Calculated properties

When InGaZnO4 (R3m) with Sn on 25% of the Ga sites (3.1×10²¹ cm⁻³) (crystal with Ga and Zn in separate layers, periodic array of neutral dopants, at the undoped r2SCAN lattice, no spin-orbit coupling) is calculated with r2SCAN (remark: not checked against measurements), the host-core-aligned shift of the valence band maximum (VBM) with doping is -0.080 eV, the spectral weight retained by the valence band edge is 96 %, the Sn contribution to the valence band maximum is 0.2 %, the ΔEC on doping (host-core aligned) is -0.382 eV, the spectral weight PKm(k) of the conduction band edge state is 97 % and the Sn character of the CBM is 9.4 %.

When Fe on Al's site in wurtzite AlN (space group P63mc) (charge +1, 4 unpaired electrons, no free-carrier scattering, 1e20 defects/cm³) is calculated with PBEsol (partly with r²SCAN force constants) + T-matrix and Boltzmann transport (remark: the same calculation in r2SCAN missed its lab check on dopants that give free carriers; the defect's scattering is probably a little low; leaves out scattering by the defect's spin or reorientation; the force constants are rough; sensitive to a small gap between the defect's levels), the mean phonon-defect scattering rate at 2 THz (force-constant perturbation only) is 2.1 ns⁻¹, the mean phonon-defect scattering rate at 3 THz (force-constant perturbation only) is 12 ns⁻¹, the mean phonon-defect scattering rate at 4 THz (force-constant perturbation only) is 43 ns⁻¹, the mean phonon-defect scattering rate at 6 THz (force-constant perturbation only) is 110 ns⁻¹, the mean phonon-defect scattering rate at 8 THz (force-constant perturbation only) is 70 ns⁻¹ and the mean phonon-defect scattering rate at 12 THz (force-constant perturbation only) is 87 ns⁻¹.

When the gas-phase dissociative electron attachment e⁻ + TiCpBr2 → TiBr2 + Cp⁻ is calculated with ωB97M-V//ωB97X-D3(BJ) (remark: not checked against measurements), the thermodynamic threshold (T = 0 K) is 2.12 eV.

When the reaction imidazole → N2C3H3* + H* (by N-H scission, opening one of the surface's Si-O bonds) on amorphous SiO2 with 4.1 OH per nm² (1.45 nm² cell) is calculated with r²SCAN+rVV10 (remark: one patch of a glass that a learned potential made; the slab has a lower form), the Bader charge of the reacting Si atom at the transition state is 3.33 e, the Bader charge of the reacting O atom at the transition state is -1.56 e and the Bader charge of the reacting H atom at the transition state is 0.58 e.